Simulation summary

1. yttrium nickel phosphide YNiP (#194): DFT (r2SCAN) formation energy -1.33 eV per atom
2. MgGaF3 (R3m): DFT (r2SCAN) formation energy -2.88 eV per atom
3. Li₅Pb intermetallic (#164): DFT (r2SCAN) formation energy -0.28 eV per atom
4. Na₂AuBi intermetallic (#194): r2SCAN+rVV10 formation energy -0.37 eV per atom